DFT results

Compound	System	Functional	Remark	Lower limit of log10 of the uptake rate on H-terminated SiGe over that on SiO2 (400 °C)	Lower limit of log10 of the uptake rate on H-terminated SiGe over that on SiO2 (500 °C)	Lower limit of log10 of the uptake rate on H-terminated SiGe over that on SiO2 (600 °C)	Upper limit of log10 of the uptake rate on H-terminated SiGe over that on SiO2 (400 °C)	Upper limit of log10 of the uptake rate on H-terminated SiGe over that on SiO2 (500 °C)	Upper limit of log10 of the uptake rate on H-terminated SiGe over that on SiO2 (600 °C)
Si0.5Ge0.5(100)-(2×1), with one H on each dimer atom versus amorphous SiO2 with 4.1 OH per nm²	initial uptake of AsH3 with no inhibitor, precursor at 10 Pa	transition-state theory on rev-vdW-DF2//r2SCAN+rVV10 (no better than guessing on published processes)	this method missed its lab check on sticking probabilities; first steps on ideal surfaces, not a film's selectivity; one patch of a glass that a learned potential made; the limits are for a further step that takes 1 s or no time; the slab has a lower form; this approach missed its lab check on selectivity	2.8	2.5	2.2	5.5	4.8	4.3